Relaxed structures from a DFT study of one Cl2 molecule in amorphous GeSe2

They can include metastable forms, forms that only their symmetry keeps from distorting, and reference structures, such as a clean host or a free molecule. Many lattices were held, and may come from another functional. Learned potentials proposed many of the starting structures, and made any amorphous part.

A cell of the film with one added Cl2 (2 Cl, 34 Ge and 68 Se atoms), relaxed in r2SCAN+rVV10:
104
Lattice="14.85 -0.4396 0.6758 -0.4417 14.331 0.0771 0.707 0.0677 14.2996" pbc="T T T"
Se 2.81 3.913 0.87
Se 13.411 6.115 0.927
Se 6.682 3.336 0.96
Se 0.243 9.822 1.013
Ge 4.451 2.143 1.368
Ge 12.943 8.395 1.411
Se 10.275 3.36 1.49
Se 8.448 9.758 2.163
Ge 12.17 4.601 2.307
Se 3.449 13.226 2.416
Ge 13.044 1.147 2.565
Se 6.173 6.9 2.606
Ge 5.526 11.755 2.702
Ge 8.64 7.29 2.793
Ge 6.188 4.589 2.926
Se 14.014 3.269 2.966
Se 3.002 8.333 3.073
Se 10.765 0.841 3.234
Ge 0.74 9.005 3.179
Se 11.668 8.999 3.313
Se 1.455 1.539 3.49
Se 14.583 -0.394 3.6
Se 3.959 4.126 3.718
Se 6.61 13.821 3.706
Se 10.529 12.89 4.054
Se 11.023 5.272 4.292
Se 7.793 3.688 4.419
Se 14.51 6.52 4.553
Ge 12.257 7.227 4.742
Se 0.477 10.706 4.806
Ge 8.411 13.182 5.095
Se 4.198 11.695 5.241
Se 3.057 7.872 5.372
Se 7.963 7.583 5.458
Ge 0.966 1.934 5.824
Ge 4.273 3.571 5.998
Ge 2.49 10.131 5.956
Ge 7.532 5.288 6.12
Se 8.178 11.034 6.054
Se 13.459 1.814 6.538
Se 5.184 1.546 6.627
Se 9.284 0.562 6.652
Se 1.987 3.909 6.687
Se 11.751 8.225 6.837
Ge 5.976 11.23 6.846
Se 1.308 14.213 6.846
Cl 13.623 5.263 7.007
Se 5.412 5.349 7.175
Ge 9.59 7.385 7.251
Se 5.421 9.049 7.52
Se 9.342 5.052 7.641
Se 2.15 10.978 8.143
Se 5.574 13.081 8.242
Se 0.647 7.429 8.319
Se 12.521 12.94 8.288
Ge 8.036 -0.063 8.574
Ge 13.137 0.911 8.694
Cl 12.755 4.542 8.74
Ge 5.123 2.582 8.923
Ge 1.528 0.328 9.072
Se 9.076 8.724 9.152
Ge 0.529 9.611 9.243
Se 11.176 1.797 9.685
Se 7.329 1.833 9.769
Se 3.973 6.938 9.831
Ge 5.681 8.584 9.836
Se 13.061 9.765 9.815
Se 3.726 0.413 10.072
Se 14.844 1.616 10.224
Se 7.606 7.233 10.201
Se 0.505 6.148 10.277
Se 8.666 12.843 10.26
Ge 13.152 12.067 10.355
Se 0.508 12.812 10.498
Se 5.638 10.755 10.695
Ge 10.676 -0.026 11.155
Se 11.857 7.121 11.256
Ge 2.228 7.443 11.311
Se 1.304 9.591 11.478
Se 2.368 3.523 11.55
Se 9.063 4.243 11.931
Se 5.85 4.507 11.906
Ge 3.253 1.442 12.23
Se 11.91 12.923 12.167
Ge 11.017 5.317 12.549
Se 9.383 9.889 12.46
Se 12.837 3.785 12.574
Ge 3.816 4.768 13.016
Ge 11.131 8.429 13.093
Ge 5.446 10.717 13.056
Se 9.926 0.89 13.239
Se 5.443 1.034 13.226
Se 3.303 11.681 13.166
Ge 7.524 5.437 13.481
Se 2.834 6.896 13.499
Se 2.028 0.31 13.919
Ge 11.857 2.13 13.958
Se 12.782 9.864 14.015
Se 6.007 8.675 14.112
Se 7.081 12.136 14.118
Ge 8.057 9.921 14.431
Se 13.702 0.741 14.524
Se 10.54 6.643 14.544
Ge 3.693 13.588 14.469

A cell of the film with one added Cl2 (2 Cl, 34 Ge and 68 Se atoms), relaxed in r2SCAN+rVV10:
104
Lattice="14.4029 -0.4137 -0.1666 -0.4284 14.7986 0.2895 -0.1702 0.2859 14.8278" pbc="T T T"
Ge 5.518 6.948 0.341
Se 8.895 5.44 0.489
Se 5.37 4.559 0.585
Se 9.078 12.71 0.834
Se 9.632 1.907 1.014
Se 0.686 12.656 0.954
Se 5.671 11.402 1.131
Ge 6.897 13.403 1.358
Se 12.636 4.971 1.525
Ge 3.435 8.247 2.097
Se 13.658 8.818 2.106
Se 0.704 1.504 2.611
Se 5.71 7.785 2.585
Se 1.904 6.586 2.769
Ge 5.112 4.366 2.942
Ge 12.556 6.896 2.944
Se 11.65 -0.244 3.083
Se 7.432 -0.093 3.055
Se 2.577 10.169 3.112
Se 4.572 2.027 3.209
Ge 4.463 11.577 3.158
Se 3.426 13.682 3.26
Se 7.208 4.744 4.009
Se 10.431 7.281 3.968
Ge 2.328 2.088 4.168
Ge 3.345 5.492 4.232
Ge 13.843 -0.109 4.282
Se -0.219 12.74 4.321
Se 13.794 6.395 4.916
Se 5.98 11.041 4.902
Ge 10.423 0.018 5.043
Ge 1.898 13.34 5.1
Se 9.326 2.179 5.244
Se 11.344 3.491 5.202
Ge 6.715 13.262 5.224
Ge 6.379 1.777 5.386
Se 1.913 4.055 5.402
Se 4.415 6.849 5.832
Ge 11.896 7.465 5.866
Se 2.303 0.608 6.014
Se 12.122 9.827 5.99
Se 8.897 12.824 6.013
Ge 6.168 5.222 6.111
Se 1.619 9.985 6.733
Se 5.315 14.43 6.726
Se 12.157 0.337 6.795
Se 2.807 11.99 6.874
Se 5.414 3.213 7.107
Se 7.942 6.348 7.209
Ge 11.729 4.156 7.477
Ge 13.916 10.172 7.538
Se 13.93 3.39 7.884
Se 11.464 6.488 7.967
Se 1.671 6.79 8.175
Se -0.192 12.902 8.226
Se 5.074 8.998 8.255
Ge 12.033 13.139 8.613
Se 10.456 11.428 8.676
Ge 10.786 0.971 8.755
Se 8.627 0.056 8.909
Ge 6.727 7.391 8.953
Se 10.245 3.244 9.088
Se 6.67 11.48 9.089
Ge 3.607 7.523 9.401
Se 13.342 9.152 9.597
Ge 8.651 12.598 9.769
Se 2.391 0.213 9.996
Se 5.227 5.892 10.034
Ge 0.534 7.83 10.011
Se 2.412 4.015 10.129
Se 8.55 8.284 10.191
Ge 0.064 4.327 10.32
Se 11.903 14.625 10.461
Se 5.999 0.037 10.882
Se 13.563 5.888 11.046
Ge 7.324 10.175 10.987
Se 2.471 8.572 11.18
Ge 1.848 2.075 11.39
Se 14.008 2.238 11.774
Se 8.683 11.831 12.021
Ge 3.395 14.559 12.124
Se 9.533 0.526 12.342
Se 5.605 9.437 12.439
Se -0.436 13.499 12.362
Se 7.159 3.419 12.524
Ge 7.213 1.029 12.652
Se 10.993 4.259 12.919
Se 3.327 12.3 12.877
Se 3.131 1.493 13.304
Cl 1.879 5.086 13.488
Se 6.987 7.74 13.51
Se 11.389 7.982 13.5
Se 0.441 9.841 13.497
Ge 1.078 12.156 13.604
Ge 8.964 3.693 14.048
Ge 12.96 13.045 14.36
Se 11.384 11.285 14.486
Ge 10.17 0.287 14.61
Ge 11.011 5.936 14.591
Se 3.326 8.346 14.566
Se 12.548 0.381 14.668
Se 6.107 0.667 14.707
Cl 0.278 5.461 14.741
Ge 12.868 9.445 14.67

A cell of the film with one added Cl2 (2 Cl, 34 Ge and 68 Se atoms), relaxed in r2SCAN+rVV10:
104
Lattice="14.4029 -0.4137 -0.1666 -0.4284 14.7986 0.2895 -0.1702 0.2859 14.8278" pbc="T T T"
Cl 2.986 4.179 0.203
Ge 5.583 6.953 0.314
Se 8.896 5.453 0.497
Se 5.566 4.516 0.587
Se 9.077 12.735 0.8
Se 0.741 12.761 0.904
Se 9.656 1.921 0.99
Se 5.669 11.451 1.063
Ge 6.903 13.444 1.325
Se 12.667 5.048 1.523
Ge 3.413 8.216 2.026
Se 13.542 8.875 2.224
Se 0.678 1.407 2.619
Se 5.689 7.78 2.559
Se 1.833 6.63 2.762
Ge 5.109 4.323 2.95
Se 7.439 -0.077 3.038
Ge 12.481 6.888 2.996
Se 2.565 10.187 2.961
Se 11.67 -0.251 3.076
Ge 4.465 11.574 3.092
Se 4.567 1.991 3.192
Se 3.418 13.671 3.253
Se 7.186 4.726 4.021
Ge 2.313 2.04 4.139
Se 10.371 7.275 4.063
Ge 3.296 5.481 4.165
Ge 13.849 -0.19 4.303
Se -0.198 12.665 4.343
Se 5.992 11.031 4.826
Ge 10.449 0.012 5.039
Se 13.73 6.34 4.96
Ge 1.911 13.307 5.108
Se 11.347 3.496 5.237
Ge 6.714 13.255 5.188
Se 9.351 2.169 5.273
Se 1.88 4.029 5.334
Ge 6.36 1.755 5.395
Se 4.373 6.821 5.787
Ge 11.869 7.452 5.93
Se 2.315 0.587 6.007
Se 12.152 9.81 6.006
Se 8.894 12.822 5.992
Ge 6.118 5.194 6.114
Se 1.65 9.967 6.746
Se 5.308 14.391 6.709
Se 12.195 0.326 6.79
Se 2.847 11.969 6.875
Se 5.351 3.185 7.099
Se 7.915 6.292 7.202
Ge 11.733 4.161 7.518
Ge 13.947 10.16 7.551
Se 13.967 3.479 7.891
Se 11.414 6.48 8.029
Se 1.686 6.779 8.22
Se 5.1 8.975 8.208
Se -0.165 12.887 8.244
Se 10.456 11.416 8.612
Ge 12.048 13.116 8.593
Ge 10.799 0.948 8.747
Se 8.631 0.047 8.896
Ge 6.738 7.375 8.946
Se 10.287 3.22 9.144
Se 6.681 11.479 9.083
Ge 3.626 7.551 9.407
Se 13.336 9.131 9.598
Ge 8.673 12.591 9.741
Se 2.399 0.251 9.957
Ge 0.56 7.85 10.046
Se 5.233 5.919 10.072
Se 8.575 8.276 10.158
Se 2.43 4.054 10.276
Ge 0.083 4.352 10.349
Se 11.882 14.564 10.462
Se 5.99 0.074 10.867
Ge 7.36 10.17 10.967
Se 2.501 8.682 11.145
Se 13.668 5.909 11.172
Ge 1.816 2.056 11.41
Se 13.948 2.203 11.698
Se 8.743 11.812 11.99
Ge 3.379 14.55 12.092
Se 9.53 0.541 12.315
Se -0.452 13.395 12.306
Se 5.652 9.431 12.428
Se 7.202 3.455 12.497
Ge 7.214 1.062 12.634
Se 3.324 12.269 12.792
Se 11.024 4.332 12.929
Se 3.066 1.406 13.325
Se 7.059 7.745 13.505
Se 11.341 8.064 13.573
Se 0.479 9.813 13.622
Ge 1.098 12.14 13.596
Ge 9.001 3.724 14.036
Ge 12.994 13.078 14.325
Se 3.341 8.192 14.497
Se 11.417 11.334 14.548
Ge 10.188 0.304 14.576
Se 12.568 0.413 14.618
Ge 11.032 5.989 14.63
Se 6.106 0.713 14.69
Cl 0.707 4.273 14.753
Ge 12.867 9.468 14.755

A cell of the film with one added Cl2 (2 Cl, 34 Ge and 68 Se atoms), relaxed in r2SCAN+rVV10:
104
Lattice="14.4029 -0.4137 -0.1666 -0.4284 14.7986 0.2895 -0.1702 0.2859 14.8278" pbc="T T T"
Se 12.74 0.081 -0.093
Ge 5.526 6.935 0.296
Se 5.324 4.549 0.537
Se 8.931 5.442 0.486
Se 9.141 12.698 0.877
Se 9.669 1.92 1.043
Se 0.551 12.543 1.027
Se 5.831 11.325 1.218
Se 12.784 5.095 1.447
Ge 6.964 13.38 1.405
Ge 3.439 8.214 2.068
Se 13.492 8.994 2.069
Se 5.714 7.762 2.549
Se 0.699 1.611 2.579
Se 1.89 6.546 2.708
Ge 5.097 4.36 2.9
Ge 12.548 6.972 2.876
Se 2.592 10.162 3.031
Se 7.452 -0.108 3.099
Se 11.57 -0.134 3.119
Se 3.407 13.661 3.135
Se 4.584 2.023 3.209
Ge 4.489 11.568 3.154
Se 7.207 4.744 3.93
Se 10.404 7.196 3.942
Ge 2.33 2.106 4.153
Ge 3.337 5.485 4.212
Se -0.376 12.892 4.185
Ge 13.798 0.034 4.268
Se 13.846 6.609 4.858
Ge 1.797 13.347 4.918
Se 5.947 11.053 4.965
Ge 10.351 0.101 5.087
Se 9.275 2.271 5.315
Se 11.361 3.521 5.286
Ge 6.711 13.264 5.274
Ge 6.394 1.769 5.396
Se 1.953 4.053 5.44
Se 4.433 6.871 5.781
Ge 11.856 7.456 5.822
Se 2.298 0.555 5.936
Ge 6.208 5.249 6.041
Se 8.89 12.887 6.117
Se 11.781 9.801 6.207
Se 1.206 9.998 6.154
Se 2.622 11.808 6.553
Se 5.279 14.447 6.729
Se 12.093 0.422 6.827
Se 5.455 3.256 7.078
Se 8.017 6.385 7.081
Ge 13.799 10.208 7.395
Ge 11.793 4.173 7.548
Se 13.973 3.341 7.947
Se 11.556 6.527 7.967
Se -0.287 12.953 8.017
Se 1.788 6.825 8.11
Se 5.136 8.936 8.3
Ge 12.031 13.241 8.619
Ge 10.805 1.044 8.844
Ge 6.839 7.354 8.892
Se 10.505 11.506 8.856
Se 8.643 0.125 9.018
Se 6.776 11.487 9.003
Se 10.278 3.319 9.161
Ge 3.733 7.377 9.416
Se 13.857 9.398 9.707
Cl 3.784 11.926 9.799
Se 5.399 5.754 9.915
Ge 8.654 12.655 9.85
Ge 0.683 7.705 10.024
Cl 1.761 11.048 9.955
Se 2.432 0.168 10.095
Se 12.447 -0.061 10.185
Se 2.463 4.009 10.199
Se 8.61 8.291 10.174
Ge 0.115 4.295 10.369
Ge 7.307 10.164 10.931
Se 13.531 5.888 10.971
Se 5.599 14.765 11.238
Se 2.602 8.02 11.376
Ge 1.929 2.059 11.464
Se 14.114 2.291 11.919
Se 8.533 11.848 12.084
Ge 3.437 14.502 12.229
Se 5.57 9.359 12.33
Se 9.574 0.495 12.386
Se -0.347 13.574 12.411
Se 7.201 3.385 12.54
Ge 7.25 0.996 12.688
Se 11.033 4.253 12.937
Se 3.383 12.355 13.255
Se 3.225 1.504 13.364
Se 11.343 7.988 13.446
Se 0.418 9.849 13.43
Se 6.983 7.719 13.453
Ge 1.08 12.154 13.682
Ge 9.002 3.688 14.066
Se 11.335 11.293 14.246
Ge 12.926 13.038 14.344
Se 3.325 8.332 14.543
Ge 11.054 5.952 14.593
Ge 12.823 9.476 14.581
Ge 10.2 0.288 14.657
Se 6.16 0.636 14.756

A cell of the film with one added Cl2 (2 Cl, 34 Ge and 68 Se atoms), relaxed in r2SCAN+rVV10:
104
Lattice="14.4688 0.1733 -0.3084 0.1747 14.6776 0.3222 -0.3135 0.3205 15.156" pbc="T T T"
Ge 10.202 3.676 0.044
Ge 1.547 3.357 0.501
Se 6.287 12.535 0.527
Se 4.219 7.667 0.567
Se 11.557 9.068 0.589
Ge 2.477 9.26 0.637
Ge 14.353 1.022 0.796
Se 12.214 4.74 0.808
Se 0.919 5.639 0.815
Ge 4.757 14.441 0.946
Ge 6.834 2.922 1.238
Se 0.449 13.157 1.362
Se 8.179 9.975 1.523
Se 10.348 13.076 1.531
Se 12.222 1.47 1.782
Se 9.113 2.827 1.968
Se 6.091 5.103 1.967
Se 5.639 1.182 2.263
Se 1.538 1.941 2.421
Ge 10.122 8.742 2.467
Se 1.418 9.612 2.721
Ge 5.624 12.031 2.729
Se 9.364 6.55 2.797
Ge 11.533 5.579 2.911
Se 3.695 13.345 2.892
Ge 9.104 11.725 3.024
Se 5.31 9.689 3.121
Se 13.247 7.194 3.184
Ge 11.623 14.208 3.192
Ge 3.23 9.699 4.232
Ge 6.132 4.593 4.293
Se 10.379 10.167 4.338
Se 7.362 12.682 4.272
Se 9.948 0.276 4.547
Se 13.174 13.034 4.538
Se 11.533 3.979 4.678
Se 7.271 2.577 4.84
Se 3.928 4.011 5.047
Ge 13.26 7.598 5.535
Se 2.587 11.602 5.492
Se 3.415 7.757 5.552
Se 14.28 9.739 5.559
Se 7.047 6.382 5.691
Ge 5.228 2.303 6.051
Ge 11.708 13.844 6.26
Se 4.601 14.765 6.267
Ge 10.612 5.294 6.447
Se 11.065 7.601 6.43
Ge 1.54 8.286 6.914
Se 10.591 11.889 7.116
Se 8.328 5.138 7.161
Se 0.332 6.261 7.256
Se 12.583 0.598 7.428
Ge 3.147 11.36 7.78
Se 5.529 11.558 7.886
Ge 10.475 1.826 7.959
Se 2.069 2.292 8.03
Se 5.934 2.832 8.241
Se 11.809 4.104 8.208
Ge 3.406 14.885 8.332
Se 1.759 13.178 8.442
Se 2.287 9.412 8.873
Se 3.673 5.842 9.046
Se 12.754 9.247 8.977
Ge 3.835 3.469 9.131
Ge 9.867 12.336 9.332
Se 8.176 13.999 9.685
Ge 6.051 12.853 9.814
Se 8.91 10.236 9.861
Se 9.815 6.906 10.206
Se 10.914 1.266 10.336
Se 4.565 14.591 10.398
Ge 11.13 4.957 10.462
Se 11.803 12.913 10.606
Ge 11.924 7.864 10.719
Ge 12.873 10.813 10.739
Cl 0.48 0.979 10.755
Se 7.748 3.577 10.899
Se 13.149 5.907 11.268
Ge 3.717 5.539 11.425
Se 0.677 11.168 11.447
Ge 9.986 3.034 11.517
Se 3.695 3.171 11.478
Se 5.796 11.629 11.833
Ge 8.004 10.856 11.97
Se 2.03 6.9 12.372
Cl 14.328 14.616 12.366
Se 11.887 9.476 12.454
Se 5.603 6.405 12.635
Ge 7.158 4.641 12.936
Se 7.985 8.897 13.307
Se 9.358 12.249 13.404
Se 10.488 2.251 13.695
Ge 0.568 11.206 13.786
Se 3.096 0.76 14.03
Se 14.16 2.671 13.998
Se 8.929 5.797 14.017
Se 6.456 2.722 14.091
Se 13.362 13.017 14.301
Se 0.157 9.005 14.623
Se 2.719 11.609 14.649
Se 3.349 4.064 14.666
Ge 2.56 6.316 14.657
Ge 9.324 10.278 14.671

A cell of the film with one added Cl2 (2 Cl, 34 Ge and 68 Se atoms), relaxed in r2SCAN+rVV10:
104
Lattice="14.4688 0.1733 -0.3084 0.1747 14.6776 0.3222 -0.3135 0.3205 15.156" pbc="T T T"
Ge 10.185 3.685 0.05
Ge 1.494 3.233 0.382
Se 0.76 5.511 0.53
Se 4.138 7.559 0.532
Se 11.582 9.07 0.595
Ge 2.452 9.21 0.608
Se 6.338 12.484 0.56
Se 12.203 4.72 0.823
Ge 14.367 0.912 0.927
Ge 4.793 14.382 0.943
Ge 6.832 2.897 1.211
Se 8.205 9.953 1.557
Se 0.253 13.019 1.647
Se 10.309 13.105 1.57
Se 12.232 1.485 1.857
Se 6.077 5.082 1.906
Se 9.104 2.814 1.961
Se 5.659 1.151 2.249
Se 1.557 1.981 2.411
Ge 10.16 8.737 2.482
Se 1.385 9.491 2.71
Ge 5.626 11.972 2.744
Se 9.403 6.547 2.82
Ge 11.557 5.55 2.941
Se 3.713 13.307 2.882
Se 5.265 9.621 3.054
Ge 9.112 11.711 3.059
Se 13.305 7.124 3.212
Ge 11.594 14.227 3.233
Ge 6.152 4.615 4.24
Ge 3.205 9.642 4.211
Se 10.429 10.166 4.347
Se 7.339 12.582 4.33
Se 9.903 0.256 4.595
Se 13.149 13.044 4.572
Se 11.491 3.967 4.721
Se 7.351 2.633 4.783
Se 3.986 4 5.066
Se 2.601 11.579 5.445
Se 7.042 6.45 5.597
Ge 13.281 7.583 5.554
Se 3.437 7.769 5.623
Se 14.291 9.727 5.553
Ge 5.331 2.293 6.011
Se 4.74 14.738 6.218
Ge 11.688 13.85 6.294
Se 11.088 7.632 6.441
Ge 10.575 5.335 6.457
Ge 1.542 8.301 6.957
Se 8.274 5.248 7.142
Se 10.606 11.876 7.146
Se 0.338 6.276 7.319
Se 12.561 0.639 7.433
Ge 3.133 11.367 7.747
Ge 3.296 0.221 7.911
Se 2.187 2.326 7.88
Se 5.513 11.543 7.887
Ge 10.458 1.874 7.966
Se 6.033 2.763 8.216
Se 11.786 4.164 8.219
Se 1.765 13.245 8.298
Se 2.243 9.478 8.905
Ge 3.934 3.455 9.048
Se 3.797 5.831 8.976
Se 12.877 9.309 9.031
Ge 9.817 12.358 9.328
Se 8.131 14.026 9.635
Ge 6.03 12.853 9.81
Se 8.88 10.257 9.882
Se 9.848 6.975 10.206
Se 10.879 1.302 10.341
Se 4.524 14.583 10.355
Ge 11.128 5.004 10.48
Se 11.727 12.961 10.613
Ge 11.959 7.93 10.726
Ge 12.876 10.914 10.776
Cl 0.325 0.953 10.893
Cl -0.082 2.916 10.857
Se 7.757 3.654 10.881
Se 13.134 5.943 11.337
Se 3.77 3.144 11.393
Ge 3.766 5.517 11.351
Ge 9.977 3.08 11.521
Se 0.583 11.593 11.54
Se 5.792 11.661 11.851
Ge 7.999 10.88 12.002
Se 2.05 6.863 12.252
Se 11.893 9.541 12.459
Se 5.587 6.402 12.64
Ge 7.158 4.659 12.943
Se 7.989 8.914 13.327
Se 9.362 12.261 13.439
Se 10.465 2.276 13.689
Ge 0.548 11.331 13.889
Se 3.166 0.669 13.99
Se 14.162 2.339 13.999
Se 8.917 5.818 14.038
Se 6.458 2.715 14.059
Ge 2.494 6.239 14.548
Se 0.176 9.035 14.505
Se 13.335 12.993 14.473
Se 3.306 3.995 14.585
Ge 9.337 10.284 14.7
Se 2.727 11.609 14.74

A cell of the film with one added Cl2 (2 Cl, 34 Ge and 68 Se atoms), relaxed in r2SCAN+rVV10:
104
Lattice="14.4688 0.1733 -0.3084 0.1747 14.6776 0.3222 -0.3135 0.3205 15.156" pbc="T T T"
Ge 10.206 3.705 0.035
Ge 1.55 3.141 0.459
Se 11.569 9.081 0.574
Se 6.335 12.452 0.555
Se 4.169 7.523 0.689
Ge 2.468 9.169 0.665
Se 12.217 4.767 0.775
Se 0.876 5.41 0.814
Ge 14.382 0.831 0.885
Ge 4.81 14.354 0.944
Ge 6.874 2.852 1.184
Se 8.203 9.953 1.548
Se 10.309 13.118 1.548
Se 0.268 12.946 1.617
Se 12.247 1.462 1.763
Se 6.162 5.059 1.846
Se 9.144 2.79 1.94
Se 5.692 1.122 2.235
Se 1.587 1.814 2.432
Ge 10.165 8.753 2.472
Se 9.417 6.56 2.815
Se 1.405 9.517 2.754
Ge 5.642 11.965 2.753
Ge 11.585 5.592 2.902
Se 3.727 13.297 2.888
Ge 9.116 11.722 3.035
Se 5.307 9.622 3.122
Se 13.298 7.203 3.189
Ge 11.592 14.247 3.206
Ge 6.138 4.595 4.182
Ge 3.232 9.649 4.248
Se 10.433 10.189 4.333
Se 7.363 12.614 4.314
Se 13.155 13.073 4.542
Se 9.929 0.314 4.572
Se 11.564 3.999 4.668
Se 7.25 2.588 4.804
Se 3.913 4.047 4.892
Ge 13.281 7.628 5.543
Se 2.619 11.585 5.474
Se 7.035 6.4 5.56
Se 3.44 7.756 5.629
Se 14.309 9.764 5.575
Ge 5.182 2.366 5.98
Se 4.583 14.821 6.196
Ge 11.711 13.897 6.27
Ge 10.604 5.35 6.394
Se 11.082 7.653 6.418
Ge 1.556 8.316 6.964
Se 8.308 5.195 7.068
Se 10.631 11.944 7.153
Se 0.322 6.303 7.309
Se 12.595 0.699 7.389
Ge 3.177 11.377 7.77
Se 5.543 11.706 7.813
Ge 3.227 0.229 7.943
Ge 10.48 1.898 7.943
Se 2.008 2.275 7.987
Se 5.863 2.953 8.166
Se 11.791 4.183 8.178
Cl 6.497 8.264 8.421
Se 1.759 13.199 8.374
Se 2.316 9.464 8.91
Se 12.85 9.347 9.011
Ge 3.747 3.457 9.098
Se 3.491 5.817 9.103
Ge 9.885 12.429 9.354
Se 8.185 14.091 9.661
Ge 6.076 12.918 9.784
Se 8.934 10.332 9.863
Se 9.842 7.018 10.168
Se 10.957 1.36 10.317
Se 4.571 14.656 10.33
Ge 11.13 5.06 10.427
Cl 6.249 7.522 10.373
Se 11.815 13.002 10.632
Ge 11.957 7.95 10.707
Se 7.763 3.651 10.836
Ge 12.899 10.914 10.784
Se 13.156 5.972 11.251
Se 3.663 3.086 11.447
Ge 10.007 3.127 11.482
Ge 3.595 5.452 11.46
Se 0.651 11.433 11.559
Se 5.802 11.69 11.796
Ge 8.009 10.907 11.969
Se 1.988 6.838 12.477
Se 11.908 9.541 12.463
Se 5.522 6.313 12.71
Ge 7.178 4.598 12.92
Se 7.982 8.93 13.279
Se 9.348 12.276 13.44
Se 10.501 2.321 13.651
Ge 0.56 11.228 13.901
Se 3.183 0.657 13.997
Se 6.493 2.653 14.032
Se 8.886 5.816 14.025
Se -0.246 2.153 14.295
Se 13.331 12.886 14.462
Se 0.186 8.949 14.588
Se 3.356 3.926 14.659
Ge 2.539 6.175 14.739
Ge 9.32 10.285 14.674
Se 2.742 11.534 14.74

A cell of the film with one added Cl2 (2 Cl, 34 Ge and 68 Se atoms), relaxed in r2SCAN+rVV10:
104
Lattice="14.4688 0.1733 -0.3084 0.1747 14.6776 0.3222 -0.3135 0.3205 15.156" pbc="T T T"
Ge 10.183 3.693 0.046
Ge 1.466 3.28 0.192
Se 0.651 5.537 0.284
Se 4.083 7.566 0.558
Se 11.566 9.051 0.603
Ge 2.426 9.244 0.628
Se 6.346 12.495 0.568
Ge 14.399 0.945 0.813
Se 12.222 4.674 0.832
Ge 4.801 14.4 0.926
Ge 6.827 2.93 1.221
Se 8.18 9.929 1.563
Se 0.385 13.071 1.625
Se 10.29 13.068 1.582
Se 12.222 1.41 1.718
Se 6.072 5.105 1.948
Se 9.102 2.824 1.959
Se 5.649 1.174 2.238
Se 1.553 2.105 2.239
Ge 10.132 8.718 2.48
Se 1.36 9.531 2.731
Ge 5.623 11.998 2.749
Se 9.421 6.512 2.816
Ge 11.584 5.536 2.932
Se 3.716 13.344 2.884
Se 5.236 9.651 3.051
Ge 9.093 11.682 3.074
Se 13.387 7.029 3.236
Ge 11.617 14.197 3.21
Ge 3.186 9.686 4.226
Ge 6.146 4.616 4.279
Se 7.335 12.579 4.349
Se 10.399 10.122 4.36
Se 9.953 0.311 4.566
Se 13.105 12.966 4.571
Se 11.352 3.903 4.676
Se 7.308 2.606 4.8
Cl 13.834 2.56 4.91
Se 3.97 4.036 5.103
Cl 0.868 0.962 5.239
Se 2.58 11.613 5.476
Se 7.079 6.424 5.645
Ge 13.334 7.537 5.569
Se 3.456 7.807 5.624
Se 14.302 9.699 5.569
Ge 5.287 2.303 6.037
Se 4.607 14.783 6.219
Ge 11.642 13.795 6.281
Se 11.13 7.589 6.432
Ge 10.604 5.3 6.495
Ge 1.571 8.304 6.981
Se 10.481 11.86 7.117
Se 8.304 5.192 7.17
Se 0.395 6.263 7.35
Se 12.485 0.474 7.54
Ge 3.134 11.393 7.776
Se 5.513 11.574 7.902
Ge 3.246 0.258 7.965
Ge 10.433 1.789 8.004
Se 2.158 2.375 8.03
Se 6.035 2.74 8.233
Se 11.812 4.086 8.208
Se 1.752 13.241 8.369
Se 2.261 9.487 8.925
Se 3.887 5.859 8.955
Se 12.853 9.327 9.023
Ge 3.966 3.481 9.107
Ge 9.784 12.335 9.33
Se 8.123 14.023 9.663
Ge 6.016 12.868 9.833
Se 8.847 10.239 9.897
Se 9.861 6.954 10.176
Se 10.906 1.305 10.382
Se 4.524 14.609 10.38
Ge 11.169 5.004 10.453
Se 11.679 12.925 10.637
Ge 11.967 7.915 10.709
Ge 12.85 10.893 10.796
Se 7.775 3.682 10.881
Se 13.192 5.952 11.241
Ge 3.824 5.615 11.334
Ge 9.996 3.11 11.525
Se 3.78 3.247 11.456
Se 0.557 11.56 11.552
Se 5.78 11.677 11.875
Ge 7.982 10.879 12.015
Se 2.117 7.008 12.175
Se 11.877 9.498 12.466
Se 5.644 6.479 12.627
Ge 7.182 4.707 12.939
Se 7.97 8.91 13.339
Se 9.36 12.248 13.453
Se 10.453 2.284 13.692
Se 14.177 2.314 13.834
Ge 0.522 11.337 13.898
Se 3.199 0.669 13.956
Se 8.954 5.845 14.038
Se 6.452 2.777 14.064
Se 3.322 4.117 14.547
Ge 2.449 6.329 14.466
Se 0.159 9.045 14.528
Se 13.309 12.944 14.576
Ge 9.324 10.272 14.709
Se 2.71 11.626 14.736
